DFT results

a free-standing (101) film of 8 cation layers cut from polar orthorhombic (Pca21) HfO2, polar axis c, 1×2 cell, with 1 × (O²⁻ added on the positive face and O²⁻ taken off on the negative face) per 73 Å² cell by one-shot HSE06 on r²SCAN+rVV10 orbitals and geometries (remark: not checked against measurements; the k-mesh can miss a band edge) → surface ionization energy at the positive end of the polarization 7.54 eV, ionization energy of the negative polar surface 6.91 eV, EA (positive polar face) 2.27 eV, electron affinity χ of the negatively poled surface 1.64 eV, computed electronic band gap (counting any surface states) 5.26 eV
a free-standing (101) film of 8 cation layers cut from polar orthorhombic (Pca21) ZrO2, polar axis c, with 1 × (F⁻ added on the positive face and O replaced by F on the negative face) per 37 Å² cell by r²SCAN+rVV10 (remark: the same calculation in HSE06 missed its lab check; the k-mesh can miss a band edge) → ionization energy from the bulk VBM at the positive polar surface 6.89 eV, IE from the bulk valence band edge (P⁻ face) 7.56 eV
freestanding (010)-oriented monoclinic Hf0.5Zr0.5O2 (P21/c) thin film with a thickness of 6 cation layers, Hf/Zr in alternate layers, double-sided adsorption, 1 NH3 per side, cell area 27 Å² by r²SCAN+rVV10 (remark: the same calculation in HSE06 missed its lab check; sensitive to the arrangement of H; the k-mesh can miss a band edge) → bulk-based ionization potential (IP) of the surface with higher E_vac 6.67 eV, bulk-based ionization potential (IP) of the surface with lower E_vac 6.63 eV